Task: estimate the SevenNet-0 (machine-learned potential) result for Ni2CuIn (I4/mmm).
Answer: lowest optical-branch frequency at the BZ center (negative for an imaginary mode) 127.8 cm⁻¹

Q: What does HSE06 hybrid DFT give for Ge1 Li2 Pb1 S3 Se1 (Cm, monoclinic)?
A: The calculated smallest direct gap is 3.067 eV.

Task: estimate the DD-PBE0 result for Cl substituting for O (4-fold site) in ZnVO3 (Cmcm) (1 in 18).
Answer: calculated E_LUMO − E_HOMO 1.151 eV, M_tot per cell 7 Bohr magnetons and maximum site-projected spin moment 1.713 Bohr magnetons

Task: estimate the r2SCAN+D3(BJ) result for the (110) surface of LiScPdSn (F-43m) (4.6 Å film) (remark: doubtful: the gap is so narrow that the bands may be crossed or inverted).
Answer: calculated band gap 0.10 eV

Task: estimate the r2SCAN meta-GGA result for As1 O8 P1 Zn3 (P1, triclinic).
Answer: crystallographic density Dx 4.719 g/cc, average nearest-neighbour interatomic distance 1.702 angstrom, unit-cell parameter a 5.086 angstrom, unit-cell parameter b 5.121 angstrom, unit cell dimension c 6.590 angstrom and mean separation ⟨d⟩ between phosphorus and its 4 closest neighbors 1.544 angstrom

Q: What does r2SCAN meta-GGA give for fluorine replacing nitrogen (F_N) (site 1 of 3) in C1 Hf6 N6 V1 (I4/mmm, tetragonal) (doped with 8.33% fluorine)?
A: The unit-cell parameter a is 3.140 angstrom, the unit cell dimension c is 33.36 angstrom, the ⟨d⟩ from the doped site to its 6 NNs is 2.506 angstrom and the relative variation of the volume per atom is 3.518 %.

Q: What does r2SCAN meta-GGA give for ordered Si0.5Ge0.125Sn0.375 (R3, rhombohedral)?
A: The density of electronic states g(E) within roughly 0.4 eV on either side of the Fermi level is 0.244 states/eV per atom.

Task: estimate the HSE06 hybrid DFT result for a Cu1 Ga2 Sc2(010) slab (C2/m, monoclinic) (film 8.2 angstroms in thickness) (remark: doubtful: it includes the strain energy of another functional's geometry).
Answer: specific surface energy 1.65 J m⁻²

Task: estimate the rMS-RPBEl result for indium replacing palladium (In_Pd) (next to 4 Al and 8 Pd) in Al1 Pd6 Ta1 (P4/mmm, tetragonal) (1-in-24 replacement) (remark: doubtful: it includes the strain energy of another functional's geometry).
Answer: ΔE_sub 1.01 eV

Task: estimate the MACE-MPA-0 (machine-learned potential) result for Al1 Zr4 (I4/m, tetragonal).
Answer: enthalpy of formation -0.19 eV atom⁻¹

Task: estimate the GGA-PBEsol result for selenium replacing sulfur (Se_S) (8-fold site) in cerium disulfide (P4/nmm, tetragonal) (1-in-16 replacement).
Answer: unit-cell parameter a 3.996 angstrom, unit cell dimension c 7.623 angstrom, ⟨d⟩ from the doped site to its 8 NNs 2.827 angstrom and relative variation of the volume per atom 0.734 %

Q: What does r2SCAN meta-GGA give for an As1 Ca2 Mg1 Sb1(100) slab (Cmc21, orthorhombic) (film 4.4 angstroms in thickness)?
A: The valence band maximum below the vacuum level is 3.58 eV.

Q: What does TM give for Zr substituting for Hf (8-fold site) in Hf5Ir3 (P63/mcm) (1 in 20)?
A: The density of electronic states g(E) within roughly 0.4 eV on either side of the Fermi level is 0.868 states/eV per atom.

Q: What does r2SCAN+SOC give for copper replacing iridium (Cu_Ir) (next to 11 Ir and 1 W) in Ir8 W1 (I4/mmm, tetragonal) (1-in-24 replacement)?
A: The density of electronic states g(E) within roughly 0.4 eV on either side of the Fermi level is 0.758 states/eV per atom.

Task: estimate the optB88-vdW result for a neutral missing molybdenum atom (V_Mo) (site 3 of 3) in Al1 Mo5 Nb6 (C2/m, monoclinic) (supercell size: 24 atoms, reference: pure elements) (remark: doubtful: it includes the strain energy of another functional's geometry).
Answer: formation energy 2.43 eV

Q: What does rVV10 give for Sn2GeCl8 (P21/c)?
A: The B0 is 21 GPa.